Computed values

PBEsol run on Mg2AgO6I (R3) finished: median optical transition energy = 7.636 eV